Within r2SCAN meta-GGA, cubic Ca1 Ni1 Si1 (space group P2$_1$3) is found to have an Im ε$_{inter}$ at ħω = 0.5 eV of 29, an Im ε$_{inter}$ at ħω = 0.75 eV of 43, an Im ε$_{inter}$ at ħω = 1 eV of 42, an Im ε$_{inter}$ at ħω = 1.25 eV of 22, an Im ε$_{inter}$ at ħω = 1.5 eV of 27 and an Im ε$_{inter}$ at ħω = 2 eV of 20.
Within r2SCAN meta-GGA, monoclinic Nb3 Ta3 Ti1 (space group P2$_1$/m) is found to have a bare conduction-electron plasma energy E$_p$ of 5.06 eV, a smallest principal Drude plasma energy ħω_p of 4.69 eV, a lowest plasmon excitation energy of 13.86 eV, a negative of the ratio of the real to the imaginary part of the permittivity at 633 nm of 0.37, a solar-weighted absorptance of an optically thick sample of 31 % and a visible light transmittance of a 10 nm film of 33 %.
TeSO4 (space group Cc) was studied in r2SCAN meta-GGA, where its electron band mass equals 0.99 m₀.
Within r2SCAN meta-GGA, monoclinic F5 In1 Zr1 (space group C2/c) is found to have a main component V$_{zz}$ of the EFG tensor at In of -4.91 ×10²¹ V/m², a η$_Q$(In) of 0.73, an In quadrupolar coupling magnitude of 91.6 MHz, a highest-frequency In NQR line of 14.6 MHz, a main component V$_{zz}$ of the EFG tensor at Zr of 14.7 ×10²¹ V/m² and a η$_Q$(Zr) of 0.29.
Within r2SCAN+rVV10, triclinic Ag1 F12 P2 (space group P$\bar{1}$) is found to have an effective mass of holes at 10° to the bc-plane normal of 5.8 m₀ and an effective hole mass at 13 degrees from the direction perpendicular to the a–c plane of 30 m₀.
Within r2SCAN meta-GGA, orthorhombic Ga2 Ni2 Sr1 (space group Fddd) is found to have an electronic DOS at the Fermi energy of 0.52 per eV per atom.
C12H10CuN6O3 (space group P-1) was studied in r2SCAN+rVV10, where its effective electron mass at 10° to the c direction equals 21 m₀.
Within r2SCAN meta-GGA, Pd5PtSn2 (space group Pbam) is found to have a real part ε$_1$ of the complex permittivity for 633 nm light of -7.3 and an imaginary relative permittivity (2nk) at 633 nm of 37.
Within r2SCAN meta-GGA, monoclinic Ga3 Pt2 Y2 (space group C2/m) is found to have a density of states at the Fermi level with spin-orbit coupling of 0.56 per eV per atom.
Within r2SCAN meta-GGA, orthorhombic Au2 Te2 Y7 (space group Imm2) is found to have a logarithmic volume derivative of the magnetic moment of 1.10 and a bulk modulus (K) of 64.6 GPa.
Within r2SCAN meta-GGA, tetragonal In4 Pd1 Pt3 Sr2 (space group P$\bar{4}$m2) is found to have an average net Bader charge per Sr atom of 1.46 e, an average net Bader charge per Pd atom of -0.73 e, an average net Bader charge per Pt atom of -1.36 e and an average net Bader charge per In atom of 0.47 e.
rhombohedral Hg1 O2 Ra1 (space group R$\bar{3}$m) was studied in r2SCAN+rVV10, where its electron band mass equals 0.54 m₀.